- low-density non-crystalline InGaZnO4 (mass density 4.75 g/cm³), O atom (neighbours Ga at 1.87 Å (which has 4 O), In at 2.09 Å (6 O), In at 2.12 Å (5 O)), defect-free, quenched sample 5, 1 eV broadening, energy scale calibrated to ZnO's measured peak: r²SCAN with half a core hole (remark: such values missed their lab check; a learned potential made the glass) leading-edge position of the O K-edge XAS at σ_abs = 0.25 Mb 531.53 eV, E_centroid (O K-edge XAS, 528–548 eV) 538.83 eV, photon energy of the 1st of 4 absorption maxima at the oxygen K edge 533.2 eV, O K-edge absorption peak energy (2nd of 4 peaks) 536.0 eV, O K-edge photoabsorption peak location (no. 3 of 4) 538.1 eV, O K-edge XAS peak position (4th of 4 peaks) 546.6 eV
- amorphous In-Zn oxide (In:Zn = 2:1), O atom (neighbours Zn at 1.88 Å (which has 3 O), In at 2.04 Å (6 O), In at 2.13 Å (5 O)), defect-free, quenched sample 6, 1 eV broadening, energy scale calibrated to ZnO's measured peak: r²SCAN with half a core hole (remark: such values missed their lab check; a learned potential made the glass) leading-edge position of the O K-edge XAS at σ_abs = 0.25 Mb 531.11 eV, E_centroid (O K-edge XAS, 528–548 eV) 538.51 eV, photon energy of the 1st of 3 absorption maxima at the oxygen K edge 533.3 eV, O K-edge absorption peak energy (2nd of 3 peaks) 537.0 eV, O K-edge photoabsorption peak location (no. 3 of 3) 540.4 eV